Computed values

reaction Sc(MeCp)3(g) + 3 SiH2I2(g) → ScSi(s) + 3 cyclo[C(CH2)CHCHCHCH](g) + 2 SiHI3(g) + 7/2 H2(g)
functional: r2SCAN+rVV10//rev-vdW-DF2
remark: this method missed its lab check, putting depositions too far uphill
ΔE_rxn (electronic): 6.12 eV
Gibbs free energy of reaction at 200 °C and 1 bar partial pressure of each gas: 2.78 eV
Gibbs free energy of reaction at 300 °C and 1 bar partial pressure of each gas: 2.20 eV
Gibbs free energy of reaction at 400 °C and 1 bar partial pressure of each gas: 1.61 eV

reaction 2 [AlH(CH3)2]2(g) + 1/3 [CuI]3(g) → CuAl(s) + 2 Al(CH3)3(g) + Al(CH3)2I(g) + 2 H2(g)
functional: rev-vdW-DF2
remark: this method missed its lab check, putting depositions too far uphill
ΔE_rxn (electronic): -0.12 eV
Gibbs free energy of reaction at 200 °C and 1 bar partial pressure of each gas: -2.03 eV
Gibbs free energy of reaction at 300 °C and 1 bar partial pressure of each gas: -2.40 eV
Gibbs free energy of reaction at 400 °C and 1 bar partial pressure of each gas: -2.76 eV

reaction MoO2I2(g) + 2 NH3(g) → Mo(s) + H2(g) + I2(g) + N2(g) + 2 H2O(g)
functional: RPBE//rev-vdW-DF2
remark: this method missed its lab check, putting depositions too far uphill
ΔE_rxn (electronic): 2.51 eV
Gibbs free energy of reaction at 200 °C and 1 bar partial pressure of each gas: 1.09 eV
Gibbs free energy of reaction at 300 °C and 1 bar partial pressure of each gas: 0.85 eV
Gibbs free energy of reaction at 400 °C and 1 bar partial pressure of each gas: 0.60 eV

reaction Rh(hfac)(CO)2(g) + 17/2 H2(g) → Rh(s) + 4 CO(g) + 3 CH4(g) + 6 HF(g), hfac: hexafluoroacetylacetonate
functional: optB88-vdW//rev-vdW-DF2
remark: this method missed its lab check, putting depositions too far uphill
ΔE_rxn (electronic): -3.05 eV
Gibbs free energy of reaction at 200 °C and 1 bar partial pressure of each gas: -5.51 eV
Gibbs free energy of reaction at 300 °C and 1 bar partial pressure of each gas: -6.21 eV
Gibbs free energy of reaction at 400 °C and 1 bar partial pressure of each gas: -6.88 eV

reaction NiCp(NO)(g) + 6/5 SiH3Cl(g) → NiSi(s) + 4/5 CpH(g) + 1/5 SiCl2(g) + CO(g) + 4/5 HCl(g) + NH3(g)
functional: r2SCAN+rVV10//rev-vdW-DF2
remark: this method missed its lab check, putting depositions too far uphill
ΔE_rxn (electronic): -2.09 eV
Gibbs free energy of reaction at 200 °C and 1 bar partial pressure of each gas: -3.07 eV
Gibbs free energy of reaction at 300 °C and 1 bar partial pressure of each gas: -3.30 eV
Gibbs free energy of reaction at 400 °C and 1 bar partial pressure of each gas: -3.52 eV

reaction Ir(hfac)(CO)2(g) + 3/2 HCHO(g) → Ir(s) + 2 CF3CHO(g) + 1/2 C2H4(g) + 7/2 CO(g), hfac: hexafluoroacetylacetonate
functional: rev-vdW-DF2
remark: this method missed its lab check, putting depositions too far uphill
ΔE_rxn (electronic): 2.73 eV
Gibbs free energy of reaction at 200 °C and 1 bar partial pressure of each gas: -0.32 eV
Gibbs free energy of reaction at 300 °C and 1 bar partial pressure of each gas: -0.90 eV
Gibbs free energy of reaction at 400 °C and 1 bar partial pressure of each gas: -1.48 eV

reaction 13/6 [Al(N(CH3)2)3]2(g) + ZrCl4(g) → ZrAl3(s) + 4/3 AlCl3(g) + 13 CH3NCH2(g) + 13/2 H2(g)
functional: optB88-vdW//rev-vdW-DF2
remark: this method missed its lab check, putting depositions too far uphill
ΔE_rxn (electronic): 23.41 eV
Gibbs free energy of reaction at 200 °C and 1 bar partial pressure of each gas: 7.81 eV
Gibbs free energy of reaction at 300 °C and 1 bar partial pressure of each gas: 5.08 eV
Gibbs free energy of reaction at 400 °C and 1 bar partial pressure of each gas: 2.33 eV

reaction 1/2 [CoCl2]2(g) + 2/3 SiH3CH3(g) → Co(s) + 2/3 SiCl3CH3(g) + H2(g)
functional: r2SCAN+rVV10//rev-vdW-DF2
remark: this method missed its lab check, putting depositions too far uphill
ΔE_rxn (electronic): -2.03 eV
Gibbs free energy of reaction at 200 °C and 1 bar partial pressure of each gas: -2.08 eV
Gibbs free energy of reaction at 300 °C and 1 bar partial pressure of each gas: -2.09 eV
Gibbs free energy of reaction at 400 °C and 1 bar partial pressure of each gas: -2.09 eV